DFT results

With AM05, we obtain for TiMoN2 (space group P-3m1) (remark: doubtful: it includes the strain energy of another functional's geometry) a formation enthalpy of -1.3 eV per atom.
With r2SCAN, we obtain for a sheet of Al5InTe3Se3 (remark: doubtful) an EA of 3.8 eV.